{"formula": "cluster of 5 Ag atoms on W(110)", "case": "before reaction with the surface", "xc": "DFT-PBEsol", "remark": "the same calculation in r2SCAN+rVV10 missed its lab check", "energy of the heaped or upright form less the flat-lying form [eV]": 0.88}
{"formula": "a 2-atom Au cluster on bare TaC(100)", "case": "unreacted with the surface", "xc": "RPBE", "remark": "the same calculation in r2SCAN+rVV10 missed its lab check", "energy of the heaped or upright form less the flat-lying form [eV]": 0.32}
{"formula": "a 5-atom W cluster on TiN(111), with a full layer of NH in the places of the next N", "case": "unreacted with the surface", "xc": "r2SCAN+rVV10", "remark": "this method missed its lab check; rests on an intact structure that is metastable against reacting with the surface; an idealized termination", "energy of the heaped or upright form less the flat-lying form [eV]": -4.60}
{"formula": "3-atom aluminum cluster on the (111) surface of aluminum", "case": "before reaction with the surface", "xc": "DFT-PBEsol", "remark": "the same calculation in r2SCAN+rVV10 missed its lab check", "energy of the heaped or upright form less the flat-lying form [eV]": 1.19}
{"formula": "Mn_3 cluster on the clean AlN(101̄0) surface", "case": "before reaction with the surface", "xc": "rev-vdW-DF2", "remark": "the same calculation in r2SCAN+rVV10 missed its lab check; the heaped form may be barely stable, or a saddle; the flat form isn't level", "energy of the heaped or upright form less the flat-lying form [eV]": 0.45}
{"formula": "a 4-atom Co cluster on bare θ-TaN(0001), ending in Ta", "case": "unreacted with the surface", "xc": "DFT-PBEsol", "remark": "the same calculation in r2SCAN+rVV10 missed its lab check; its magnetic state differs between methods", "energy of the heaped or upright form less the flat-lying form [eV]": 1.85}
{"formula": "a 3-atom Au cluster on a free monolayer of MoS2, with one top S in 16 missing", "case": "unreacted with the surface", "xc": "DFT-PBEsol", "remark": "the same calculation in r2SCAN+rVV10 missed its lab check; the flat form isn't level", "energy of the heaped or upright form less the flat-lying form [eV]": -0.20}
{"formula": "cluster of 5 Ni atoms on Co(0001)", "case": "before reaction with the surface", "xc": "r2SCAN+rVV10", "remark": "this method missed its lab check", "energy of the heaped or upright form less the flat-lying form [eV]": 1.07}
{"formula": "a 4-atom Au cluster on monolayer h-BN", "case": "unreacted with the surface", "xc": "r2SCAN+rVV10", "remark": "this method missed its lab check; the flat form may be barely stable, or a saddle", "energy of the heaped or upright form less the flat-lying form [eV]": -0.60}
{"formula": "a 4-atom Mo cluster on bare Si0.5Ge0.5(100), with buckled dimers (p(2×2))", "case": "unreacted with the surface", "xc": "HSE06+D3(BJ)//r2SCAN+rVV10", "remark": "the same calculation in r2SCAN+rVV10 missed its lab check; may include a change of the surface itself; an atom lies within the surface; a much lower form may have been missed; rests on an intact structure that is metastable against reacting with the surface; the program warned about an electronic state; the heaped form may be barely stable, or a saddle; the flat form isn't level", "energy of the heaped or upright form less the flat-lying form [eV]": 0.57}
{"formula": "a 3-atom Rh cluster on bare monoclinic HfO2(-111)", "case": "unreacted with the surface", "xc": "rev-vdW-DF2", "remark": "the same calculation in r2SCAN+rVV10 missed its lab check", "energy of the heaped or upright form less the flat-lying form [eV]": -0.05}
{"formula": "cluster of 5 Mo atoms on Cu(111)", "case": "before reaction with the surface", "xc": "DFT-PBEsol", "remark": "the same calculation in r2SCAN+rVV10 missed its lab check", "energy of the heaped or upright form less the flat-lying form [eV]": 0.34}
{"formula": "5-atom Au cluster on α-cristobalite SiO₂(101) at 4.9 F nm⁻²", "case": "before reaction with the surface", "xc": "r2SCAN+rVV10", "remark": "this method missed its lab check; the flat form isn't level", "energy of the heaped or upright form less the flat-lying form [eV]": 0.02}
{"formula": "Rh_6/β-Si₃N₄(101̄0) with surface NH₂ and NH densities of 4.5 and 4.5 nm⁻², respectively", "case": "before reaction with the surface", "xc": "rev-vdW-DF2", "remark": "the same calculation in r2SCAN+rVV10 missed its lab check; an atom lies within the surface; a lower flat form between the capping groups may have been missed", "energy of the heaped or upright form less the flat-lying form [eV]": -2.09}
{"formula": "supported Rh_5 cluster on bare β-phase Mo₂N(001)", "case": "before reaction with the surface", "xc": "r2SCAN+rVV10", "remark": "this method missed its lab check; the slab's magnetism may be an artefact", "energy of the heaped or upright form less the flat-lying form [eV]": 0.94}
{"formula": "a 5-atom Re cluster on bare α-Al2O3(0001)", "case": "unreacted with the surface", "xc": "DFT-PBEsol", "remark": "the same calculation in r2SCAN+rVV10 missed its lab check; the flat form isn't level", "energy of the heaped or upright form less the flat-lying form [eV]": -0.70}